First-principles data

Crystal; Case; Functional; Remark; A_iso(¹¹⁵In) [MHz]; Axial hyperfine parameter b for indium-115 (with A∥ = a + 2b) [MHz]
cubic In2O3; beryllium-on-indium substitution, charge 0, spin 1/2, on the In site with 6 O at a mean 2.19 Å, about C1 symmetry, nucleus: In with 6 O at 2.14 to 2.28 Å, 2.25 Å from the atom with the most spin; DD-PBE0 on HSE06 geometries; "a lower, rearranged state exists; the isotropic part lacks core polarization"; -69.5; -1.92